La3Cu2 (C2/m, #12); DFT-r2SCAN; bulk modulus B_0 36 GPa
orthorhombic MgSiN2 (Pna21); MPB, on r2SCAN with the gap of HSE06; minimum center-to-center spacing of two waveguides at a wavelength of 633 nm 1156 nm
FeZrSbO6 (P2_1/c, #14); DFT-r2SCAN; highest magnetic moment on any atom 3.83 Bohr magnetons; saturation magnetisation μ_0M_s 0.00 T; E(lowest non-FM order) − E(FM) -71 meV per magnetic atom
CuAu-ordered GaAlAs2 (P-4m2, #115); DD-RSH-CAM with spin-orbit coupling; computed E_gap 1.9 eV
zircon-type holmium chromate; DFT-HSE06 (remark: 4f levels left out); computed E_gap 2.2 eV
cesium hexachlororuthenate (Fm-3m, #225); r2SCAN+rVV10; V/N 29 Å^3/atom
BaRh2Ge2 (I4/mmm, #139); DFT-r2SCAN; shear modulus μ 43 GPa; elastic modulus 108 GPa
kagome iron germanide; Meep, on r2SCAN; 193 nm extinction ratio as a wire-grid polarizer 20.4 dB; transmittance of the wire-grid polariser at a wavelength of 193 nm 33 %
Gd3AlS6 (Cmc21); DFT-r2SCAN (remark: the magnetic order is undecided); highest magnetic moment on any atom 6.97 Bohr magnetons; saturation magnetisation μ_0M_s 0.00 T; E(lowest non-FM order) − E(FM) -1 meV per magnetic atom
BaCaCoN2 (C2/m, #12); Boltzmann equation in r2SCAN; wave-like tunneling fraction of the lattice thermal conductivity at room temperature from the Boltzmann transport equation with r2SCAN 2.77 %; average frequency-normalised phonon linewidth at room temperature (Boltzmann transport, r2SCAN) 2.30 %
β-diniobium nitride; DFT-PBEsol; magnetization M 0.0 μ_B/atom
TlAgCdTe3 (Cm); r2SCAN+rVV10; bulk modulus B_0 41 GPa
Ti4InC2 (Cmcm), (023) surface; DFT-r2SCAN; work function Φ 3.8 eV
CaCuGe2O6 (C2/c, #15); r2SCAN+U with independent particles and r2SCAN+U's gap, where absorption reaches 1 per μm (remark: by direct transitions alone, 0.22 eV above the indirect gap); photon energy at α = 1 × 10⁴ cm⁻¹ 2.30 eV
SrYScO4 (Pnma, #62); r2SCAN+rVV10; bulk modulus B_0 135 GPa
CuPt2Se4 (P2/m); r2SCAN+rVV10; V/N 20 Å^3/atom
Mn3WO6 (R-3, #148); DFT-r2SCAN; ΔE_f -2.1 eV per atom
ZnAlSbTe (Pmn2_1, #31), temperature: 300; DFT-HSE06; highest principal lattice thermal conductivity at room temperature from the Peierls–Boltzmann equation with the HSE06 hybrid functional 14.73 W m-1 K-1; average lattice thermal conductivity without isotope scattering at room temperature from the Boltzmann transport equation using HSE06 14.38 W m-1 K-1; HSE06-BTE ratio of four-phonon to total scattering for heat-conducting modes at room temperature 13.5 %; phonon mean-free-path at a normalised accumulated thermal conductivity of 0.5 at room temperature (Peierls–Boltzmann equation, HSE06) 233.2 nm; a-axis lattice thermal conductivity at room temperature (BTE, HSE06) 14.73 W m-1 K-1; κ_lat along the b axis at room temperature from the phonon Boltzmann equation in HSE06 13.27 W m-1 K-1
ZnAl5 (P4/mmm, #123); DFT-r2SCAN; intermediate principal plasma energy normalized to the largest 1; flat-surface solar absorptance 10 %; T_vis (daylight, 10 nm thick film) 7 %; plasmonic quality factor −ε_1/ε_2 at 633 nm 1.34; spectral reflectance at 633 nm 86 %; 633 nm reflectivity contrast between light polarizations 2 points
Mg2CoV2O8 (Cmce, #64); r2SCAN+U (remark: without scattering by spins); a-axis lattice thermal conductivity κ_lat at room temperature (r2SCAN+U, phonon BTE) 8.28 W m-1 K-1; lattice contribution to the thermal conductivity along b at room temperature (Peierls–Boltzmann equation, r2SCAN with a Hubbard U correction) 7.14 W m-1 K-1; κ_L along c at room temperature (r2SCAN+U, phonon BTE) 8.37 W m-1 K-1; phonon thermal conductivity κ_ph in the direction where it is highest, from the Boltzmann equation with r2SCAN+U at room temperature 8.37 W m-1 K-1; orientation-averaged κ_ph at room temperature with all elements monoisotopic (Boltzmann transport, r2SCAN with a Hubbard U correction) 7.95 W m-1 K-1
Y2Hf2O5Se2 (I4/mmm, #139); r2SCAN with independent particles and HSE06's gap, where absorption reaches 1 per μm; photon energy at α = 1 × 10⁴ cm⁻¹ 3.11 eV
scandium monosulfide (P6_3/mmc, #194); DFT-r2SCAN; crystal density 3.60 g cm⁻³; E_hull (compound itself excluded from the hull) -54 meV/atom; crystal binding energy relative to isolated atoms 5.61 eV per atom; density of states at the Fermi level 0.39 per eV per atom [expt.: ScS (Fm-3m): density = 3.66 g/cm³ (x-ray)]
Nb5Sb4 (I4/m, #87); r2SCAN+rVV10, for the best-conducting or the mean polarisation (remark: above a zero of ε1 at 0.40 eV that is too damped to count); lowest plasmon energy (best-conducting or mean polarization) 18.75 eV
PdCrF6 (P-1); r2SCAN+U; crystal density 4.72 g cm⁻³; E_hull (compound itself excluded from the hull) 42 meV/atom